Simulation summary

| crystal | space group | functional | result |
|---|---|---|---|
| Li2TlGaSe4 | I-4 | r²SCAN+rVV10 shifted to the HSE06 gap | refractive index at 589 nm (E ⊥ c) 2.87; nc(589 nm) 2.89 |
| Cs3AlO3 | P21/c, #14 | r²SCAN shifted to the HSE06 gap | refractive index extrapolated to infinite wavelength 1.75; high-frequency dielectric constant ε∞ 3.07; optical constant n at 589 nm 1.78; long-wavelength Δn 0.031; double refraction for 589 nm light 0.037; Abbe number (νd) 31 |
| Zr3N2 | Immm, #71 | DFT (r2SCAN) | D(EF) 0.39 per eV per atom |
| SrPd3Rh4O12 | Im-3, #204 | DFT (r2SCAN) | absorptive part of the interband relative permittivity at 3 eV 9.2; absorptive part of the interband relative permittivity at 5 eV 7.0 |